When the gas-phase reaction ScPhCl2 → ScCl2 + Ph is calculated with PBE0-D3(BJ), the Sc-C distance to the leaving ligand in the reactant is 2.095 Å, the total Wiberg-Mayer bond order to the leaving ligand is 0.76, the relaxed force constant of the bond that breaks is 221 N/m, the Bader charge on the leaving ligand in the reactant is -0.54 e and the electronic dissociation energy to unrelaxed fragments is 349 kJ/mol.
We ran PBE0-D3(BJ) on the gas-phase reaction ScCl3(CO) → ScCl3 + CO and found that its Sc-C distance to the leaving ligand in the reactant is 2.412 Å, its total Wiberg-Mayer bond order to the leaving ligand is 0.36, its relaxed force constant of the bond that breaks is 60 N/m, its Bader charge on the leaving ligand in the reactant is 0.03 e and its electronic dissociation energy to unrelaxed fragments is 72 kJ/mol.